DFT results

NiCu2 (space group Fm-3m), on the lattice of NiPt2 by r²SCAN => lowest optical-branch frequency at the BZ center (negative for an imaginary mode) 118.2 1/cm
Hf7 N8 Zr1 (space group P-6m2, hexagonal) by MACE-MPA-0 (machine-learned potential) => lowest optical-branch frequency at the BZ center (negative for an imaginary mode) 45.96 1/cm